[r2SCAN+rVV10] LiBa₂I₅ [I4/mcm]: formation energy = -1.84 eV atom⁻¹